Computed values

## ordered Ge1.5Si1.5C (No. 156), neutral C vacancy (next to 1 Ge and 3 Si), cell size N_atoms = 32
r2SCAN results
density of states within about 0.4 eV of the Fermi energy: 0.170 states/eV per atom

## ordered InP0.5Sb0.5 (No. 160), Sn replacing Sb, 1/7 substitution
r2SCAN results
density of states within about 0.4 eV of the Fermi energy: 0.144 states/eV per atom

## Ti2WAl9 (No. 123), Sc replacing Ti, 1/4 substitution
PBEsol results
density of states within about 0.4 eV of the Fermi energy: 0.569 states/eV per atom

## HfZr3CN3 (Pmmm), neutral Hf-on-Zr antisite (site 1 of 2), 32-atom cell
r2SCAN results
density of states within about 0.4 eV of the Fermi energy: 0.280 states/eV per atom

## Y5Si3 (P63/mcm), In substituting for Si, 1 in 12
r2SCAN results
density of states within about 0.4 eV of the Fermi energy: 0.574 states/eV per atom

## Hf2ZrCN2 (No. 44), neutral Zr vacancy, -1% biaxial epitaxial strain on (001) (ordered-phase indexing), 30-atom simulation cell
LDA results
density of states within about 0.4 eV of the Fermi energy: 0.209 states/eV per atom

## famatinite Cu3SbS4, Sn replacing Sb, 1/4 substitution
PBEsol results
density of states within about 0.4 eV of the Fermi energy: 0.319 states/eV per atom

## Mo3Fe3Al2C2 (No. 115)
r2SCAN results
density of states within about 0.4 eV of the Fermi energy: 0.692 states/eV per atom
spin polarisation of the electronic states near the Fermi level: -27.24 %
max. atomic spin moment ms: 2.416 μB

## Pt3TeSe5 (No. 156)
r2SCAN+rVV10 results
remark: doubtful: it relaxed to a cell whose proportions differ from the given one's by over 8%
density of states within about 0.4 eV of the Fermi energy: 0.221 states/eV per atom

## HfVS4 (No. 164)
PBE+D3(BJ) results
density of states within about 0.4 eV of the Fermi energy: 0.396 states/eV per atom
spin polarisation of the electronic states near the Fermi level: 72.02 %
max. atomic spin moment ms: 1.078 μB

## BaSrNbTiO6 (No. 129)
r2SCAN results
density of states within about 0.4 eV of the Fermi energy: 0.206 states/eV per atom

## CaBe2Ge2 (P4/nmm), Hf substituting for Ca, 1 in 8
r2SCAN results
density of states within about 0.4 eV of the Fermi energy: 0.167 states/eV per atom